| crystal | system | method | remark | result |
|---|---|---|---|---|
| inward hopping of N at the Sc termination of ScSi(010) | axes c < a < b, weakest-bound atom of a 5.2 N atoms/nm² adlayer (3 per cell), others kept on the surface, from its most stable surface site to its most stable site within 2.15 Å below the surface | RPBE on rescaled rev-vdW-DF2 geometries | not checked against measurements; a lower route may have been missed | overall barrier height excluding zero-point energy 0.63 eV |
| α-cristobalite SiO2(101) with a single-silanol density of 4.9 nm⁻² | reaction O-AlMe(OiPr)* + OH → O-AlMe(OCMe2)* + H2O (hydrogen abstraction by a radical; following O-H* + AlMe2(OiPr) → O-AlMe(OiPr)* + CH4; the grafted Al is bonded to one O and one OH of the surface), 1.63 nm² supercell | rev-vdW-DF2//r2SCAN+rVV10 | not checked against measurements; no saddle was found | overall energy barrier including desorption (largest rise from any state to a subsequent one) 0.65 eV |
| diffusion of subsurface O toward the Cu(111) surface | least strongly bound atom of the O adlayer (5.9 nm⁻², 3 per cell), from its lowest-energy site within 2.15 Å below the surface to its lowest-energy adsorption site, other adatoms remaining on the surface | rev-vdW-DF2 | not checked against measurements; a host atom moved far off its site; the saddle leads to a state with another adatom moved | overall barrier height excluding zero-point energy 0.30 eV |
| hydroxylated m-HfO2(-111) surface with 2.3 nm⁻² terminal and 2.3 nm⁻² bridging OH | reaction O-H* + O-SiCl3* → (O)2SiCl2* + HCl (later ligand exchange; following O-H* + SiCl4 → O-SiCl3* + HCl; the grafted Si is bonded to two O of the surface), 1.31 nm² supercell | rev-vdW-DF2//r2SCAN+rVV10 | r2SCAN+rVV10 missed its lab check on barriers; other bonds change too; the forward barrier counts from a state in which a bond has already changed; the path ends above the lowest product, and the step's own rise may be far lower; the saddle may be that of another motion | overall energy barrier including desorption (largest rise from any state to a subsequent one) 1.42 eV |
| oxygen ingress at the Al/Rh-terminated (110) face of RhAl | 1.3 O nm⁻², initial state: lowest-energy site ≤ 2.15 Å deep, final state: lowest-energy site 2.15–4.3 Å deep | r2SCAN+rVV10 on rescaled rev-vdW-DF2 geometries | not checked against measurements | overall barrier height excluding zero-point energy 0.40 eV |
| fluorinated wz-ZnO(10-10), 11.9 F nm⁻² | ligand transfer F* + Ga(CH3)3 → CH3* + GaF(CH3)2, which hands CH3 to a top Zn atom (originally bonded to 4 F and 1 O), 1.34 nm² surface cell | r2SCAN+rVV10 | this method missed its lab check on barriers; a higher saddle may lie on the way; a lower path may exist; a more strongly bound state lies off this path; the barrier may be largely the molecule's release from another site; the surface is metastable, as it has a lower form | overall barrier including desorption (largest rise from any state to a later one) 1.52 eV |
| inward transport of sulfur atoms at the (110)-oriented tantalum surface | 1.6 S nm⁻², initial state: lowest-energy site ≤ 2.15 Å deep, final state: lowest-energy site 2.15–4.3 Å deep | rev-vdW-DF2 | not checked against measurements; a host atom moved far off its site; the saddle leads to a state with a displaced host atom | overall barrier height excluding zero-point energy 1.92 eV; zero-point vibrational energy (ZPVE) correction to the barrier height -0.01 eV; attempt frequency ν_0 (T = 300 °C) 5.3e+12 s⁻¹ |
| inward transport of oxygen atoms at the (111)-oriented palladium surface | 3 O adatoms per cell (5.0 per nm²), the least tightly bound one going from its lowest-energy absorbed state up to 2.15 Å deep to the lowest-energy one 2.15–4.3 Å deep, the rest staying on the surface | RPBE on rescaled rev-vdW-DF2 geometries | not checked against measurements | overall barrier height excluding zero-point energy 1.57 eV |
| fluorinated (-111) surface of monoclinic ZrO2 with 18.0 F atoms per nm² | ligand transfer F* + SiCl(CH3)3 → Cl* + SiF(CH3)3, which hands Cl to a top Zr atom (originally bonded to 5 F and 3 O), 1.33 nm² surface cell | ωB97M-V//r2SCAN+rVV10 | r2SCAN+rVV10 missed its lab check on barriers; a lower path may exist; other bonds change too; the product has a lower form; the starting site has a lower form; the surface is metastable, as it has a lower form | overall barrier including desorption (largest rise from any state to a later one) 1.46 eV |
| fluorinated bixbyite In2O3(111), F areal density 3.4 × 10¹⁴ cm⁻² | ligand transfer F* + AlCl(CH3)2 → Cl* + AlF(CH3)2, which hands Cl to a top In atom (originally bonded to 3 O and 3 F), 1.78 nm² surface cell | r2SCAN+rVV10 | this method missed its lab check on barriers; a higher saddle may lie on the way; a lower path may exist; a more strongly bound state lies off this path; the reagent may bind far more strongly at the surface's O; the saddle may be that of another motion | overall barrier including desorption (largest rise from any state to a later one) 2.28 eV |
| bare β-Ga2O3(010) | etch step *Ga + *OH + HBr(g) → *Ga-Br + H2O(g) (HBr turning OH into H2O; once the site has reacted with 1 HBr), 1.37 nm² cell | rev-vdW-DF2//r2SCAN+rVV10 | not checked against measurements; a barrierless path may exist; a higher saddle may lie on the way; includes a rearrangement after desorption; the barrier may be largely the molecule's release from another site; the surface is metastable, as it has a lower form | overall energy barrier (largest increase from any state to a subsequent one, including desorption) 1.16 eV |
| amorphous Ta2O5 with 4.7 OH per nm² | reaction O-Ta(NMe2)4* + H2O → O-Ta(NMe2)3(OH)* + HNMe2 (co-reactant's ligand exchange; following O-H* + Ta(NMe2)5 → O-Ta(NMe2)4* + HNMe2; the grafted Ta is bonded to one O and one OH of the surface), 1.27 nm² cell | HSE06-D3(BJ)//r2SCAN+rVV10 | r2SCAN+rVV10 missed its lab check on barriers; a barrierless path may exist; one patch of a glass that a learned potential made; the path ends above the lowest product, and the step's own rise may be far lower | overall energy barrier including desorption (largest rise from any state to a later one) 0.85 eV |